Simulation summary

Within r2SCAN+rVV10, the (100) surface of Y3CSb (P4/mbm) is found to have a surface energy per unit area of 1.2 J m-2.

The (100) surface plane of O5 Te2 (P2<sub>1</sub>) was studied in r2SCAN+rVV10, where its surface energy per unit area equals 0.9 J m-2.

The (10-11) surface plane of Hf<sub>3</sub>AlC<sub>2</sub> MAX phase was studied in r2SCAN+rVV10, where its surface energy per unit area equals 2.5 J m-2.

The (010) surface of Hf2Sb3Te (Pnnm) was studied in r2SCAN+rVV10, where its surface energy per unit area equals 0.9 J m-2.

The (10-11) surface plane of Hg1 In1 P1 Se1 (R3m) was studied in r2SCAN+rVV10, where its surface energy per unit area equals 0.7 J m-2.

Within DFT-r2SCAN, the (110) surface plane of B1 Hf1 Rh3 (Pm-3m) is found to have a surface energy per unit area of 2.4 J m-2.

Within r2SCAN+rVV10, the (40-1) surface of Sc2OI3 (C2/m) is found to have a surface energy per unit area of 0.1 J m-2.

Within r2SCAN+rVV10, the (12-1) surface plane of As1 Se2 (P2<sub>1</sub>) is found to have a surface energy per unit area of 0.2 J m-2.

The (213) surface plane of Ag1 Cu2 P1 S4 (I-42m) was studied in DFT-r2SCAN, where its surface energy per unit area equals 0.4 J m-2.

Within DFT-r2SCAN, the (211) surface plane of Ca1 O4 Y2 (Fd-3m) (remark: may be polar) is found to have a surface energy per unit area of 1.5 J m-2.

The (111) surface plane of C15 ZrCo<sub>2</sub> was studied in DFT-r2SCAN, where its surface energy per unit area equals 2.4 J m-2.

The (02-21) surface plane of In2 Se6 Zn3 (R3) was studied in DFT-r2SCAN (remark: may be polar), where its surface energy per unit area equals 0.5 J m-2.

The (100) surface of CdZnS2 (P-4m2) was studied in DFT-r2SCAN, where its surface energy per unit area equals 0.5 J m-2.

The (130) surface plane of orthorhombic InS was studied in r2SCAN+rVV10, where its surface energy per unit area equals 0.7 J m-2.

The (10-10) surface plane of Rh3 W1 (P6<sub>3</sub>/mmc) was studied in DFT-r2SCAN, where its surface energy per unit area equals 2.6 J m-2.

Within DFT-r2SCAN, the (10-11) surface of Na2Sr2Ag15 (R-3m) is found to have a surface energy per unit area of 0.7 J m-2.

The (112) surface plane of Co1 Ni1 Sc1 Si3 (I4/mmm) (no spin) was studied in DFT-r2SCAN, where its surface energy per unit area equals 1.9 J m-2.

Within DFT-r2SCAN, the (311) surface plane of Mo7 Nb1 (Fm-3m) (remark: perhaps lowered by a distortion) is found to have a surface energy per unit area of 1.8 J m-2.

Within DFT-r2SCAN, the (111) surface plane of Al2 Gd1 (Fd-3m) is found to have a surface energy per unit area of 1.3 J m-2.

The (010) surface of Ca3Fe2Re2O12 (P1) was studied in DFT-r2SCAN, where its surface energy per unit area equals 0.9 J m-2.

Within r2SCAN+rVV10, the (01-15) surface plane of Cd1 S1 Te1 Zn1 (R3m) (remark: may be polar) is found to have a surface energy per unit area of 0.6 J m-2.

Within DFT-r2SCAN, the (310) surface plane of Bi2 Ti4 Zn1 (I4/mcm) is found to have a surface energy per unit area of 1.2 J m-2.

Within r2SCAN+rVV10, the (310) surface plane of Sc5 Si1 Te4 (I4/m) is found to have a surface energy per unit area of 0.7 J m-2.

Within r2SCAN+rVV10, the (100) surface plane of F1 Mo1 O4 Tm1 (P2<sub>1</sub>/c) is found to have a surface energy per unit area of 0.8 J m-2.